DFT results

r²SCAN run on MgTi2O5 [Cmcm] finished: frequency of the highest phonon mode = 1063 1/cm, highest long-wavelength LO phonon frequency ωLO = 1063 1/cm, mean phonon frequency = 401 1/cm, ΘD from the first moment of the phonon DOS = 770 K, width of the widest forbidden frequency range between phonon bands = 122 1/cm, ZPE = 74.6 meV/atom
r²SCAN run on Ba₃CrO₆ [Cmc2₁, orthorhombic] finished: frequency of the highest phonon mode = 932 1/cm, highest long-wavelength LO phonon frequency ωLO = 931 1/cm, mean phonon frequency = 298 1/cm, ΘD from the first moment of the phonon DOS = 571 K, width of the widest forbidden frequency range between phonon bands = 384 1/cm, ZPE = 55.4 meV/atom
r²SCAN run on Na(C2H5O2N)(NO3) [Cc] finished: frequency of the highest phonon mode = 3428 1/cm, highest long-wavelength LO phonon frequency ωLO = 3428 1/cm, mean phonon frequency = 975 1/cm, ΘD from the first moment of the phonon DOS = 1869 K, width of the widest forbidden frequency range between phonon bands = 1273 1/cm, ZPE = 181.2 meV/atom
r²SCAN run on delafossite LaCuO₂ [R-3m, rhombohedral] finished: frequency of the highest phonon mode = 709 1/cm, highest long-wavelength LO phonon frequency ωLO = 700 1/cm, mean phonon frequency = 268 1/cm, ΘD from the first moment of the phonon DOS = 515 K, width of the widest forbidden frequency range between phonon bands = 160 1/cm, ZPE = 49.9 meV/atom